In4Bi3SbS12 [Pm] by r²SCAN -> electron effective mass m* 0.43 mₑ
ZrSiN2O [Cc, monoclinic] by r²SCAN -> electron effective mass m* 2.29 mₑ
Al5PSb4 [I-4, tetragonal] by vdW-DF-cx (remark: doubtful) -> electron effective mass m* 0.33 mₑ
AlInLi2Se2S2 [C2, monoclinic] by r2SCAN+D3(BJ)-ATM -> electron effective mass m* 0.26 mₑ
Cd2SrO3 [Immm, orthorhombic] by LMBJ -> electron effective mass m* 0.34 mₑ
HgCu2Cl2Br2 [C2, monoclinic] by MVS -> electron effective mass m* 0.34 mₑ
CsCaP [P4/nmm] by r2SCAN+D4 -> electron effective mass m* 0.56 mₑ
NbCaNO2 [P4mm, tetragonal] by r²SCAN (remark: doubtful) -> electron effective mass m* 0.68 mₑ
BeMgPN3 [Cm, monoclinic] by DFT-LDA -> electron effective mass m* 0.52 mₑ
Zn4Te3Se [Cm] by HSE -> electron effective mass m* 0.18 mₑ
Zn4CdS2Te3 [Cm, monoclinic] by GGA-PBEsol -> electron effective mass m* 0.10 mₑ
BaRbAs [P4/nmm, tetragonal] by GGA-PBEsol -> electron effective mass m* 0.26 mₑ
BaSiN2 [I-42d, tetragonal] by GGA-PBEsol -> electron effective mass m* 1.13 mₑ
GaRb4Br5 [I4, tetragonal] by rev-vdW-DF2 -> electron effective mass m* 0.77 mₑ
HgMgS2 [Pmn2_1, orthorhombic] by DFT-LDA -> electron effective mass m* 0.17 mₑ
IrLiCs2Cl6 [Fm-3m, cubic] by HSE12s -> electron effective mass m* 0.74 mₑ
AlGa2BN4 [P3m1, trigonal] by r2SCAN+SOC -> electron effective mass m* 0.30 mₑ
Rb2TeO4 [I-42m, tetragonal] by SCAN+rVV10 -> electron effective mass m* 0.75 mₑ
Zn2HgMgS4 [I-42m, tetragonal] by AK13 -> electron effective mass m* 0.43 mₑ
TlPbTeBr [R3m] by WC -> electron effective mass m* 0.23 mₑ
CsNa2SbSe4 [I-42m] by r2SCAN+SOC -> electron effective mass m* 0.82 mₑ
Ca2SrS3 [P-3m1, trigonal] by GAM -> electron effective mass m* 0.47 mₑ
Cd4ZnSeTe4 [Imm2, orthorhombic] by r²SCAN -> electron effective mass m* 0.09 mₑ
ScIn4N5 [I4/m] by TASK -> electron effective mass m* 0.17 mₑ
AlInCu2Se2S2 [P1, triclinic] by TASK -> electron effective mass m* 0.22 mₑ
ZrSrAs2O8 [C2/m, monoclinic] by r²SCAN (remark: doubtful) -> electron effective mass m* 0.99 mₑ
PbBa4Te5 [I4/mmm, tetragonal] by vdW-DF2 -> electron effective mass m* 0.21 mₑ
NbGaO4 [F-43m, cubic] by GGA-PBEsol (remark: doubtful) -> electron effective mass m* 0.89 mₑ
LaAsS2 [Cm, monoclinic] by mTASK (remark: doubtful) -> electron effective mass m* 0.64 mₑ
CsKCd2OSe2 [Cm] by GGA-PBEsol -> electron effective mass m* 0.20 mₑ
Rh2ZrHfAs2 [R3m, rhombohedral] by rMGGAC (remark: doubtful) -> electron effective mass m* 0.43 mₑ
Cd6MgSeTe6 [R3m, rhombohedral] by r²SCAN -> electron effective mass m* 0.11 mₑ